crystal	space group	theory	remark	mixing energy relative to PdAl and PdGa in the Pm-3m structure [meV atom⁻¹]
Pd4AlGa3	Im-3m	r2SCAN+rVV10	doubtful	7.166
Pd2AlGa	P4/mmm	MS-PBEl	doubtful	0.722